We ran PBE on an ultrathin sheet of BiSbSe2Te and found that its electron affinity is 4.4 eV. When a (100)-oriented surface of tetragonal MgZnF4 in P-42_1m (7.1 Å thick film) is calculated with PBE, the electron affinity is 4.3 eV. We ran HSE06@PBE on a (110)-oriented surface of tetragonal BiTaO4 in I4_1/amd (10.6 Å thick film) and found that its electron affinity is 4.0 eV. When a (11-20)-oriented surface of trigonal Ga3AlN4 in P3m1 (7.9 Å thick film) is calculated with PBEsol, the electron affinity is 3.9 eV. When the (11-20) surface of HgCd2S2Se in P3m1 (8.4 Å film) is calculated with HSE06, the electron affinity is 4.2 eV. When an ultrathin sheet of rhombohedral InGaS2 in R3m (number of layers: 1) is calculated with r2SCAN+D3(BJ) (remark: doubtful), the electron affinity is 4.4 eV. We ran LDA on a slab cut parallel to the (110) plane of CdTe (~9 Å thick) and found that its electron affinity is 3.9 eV. When a (100)-oriented surface of orthorhombic AgBiSCl2 in Cmcm (8.0 Å thick film) is calculated with PBEsol, the electron affinity is 4.3 eV.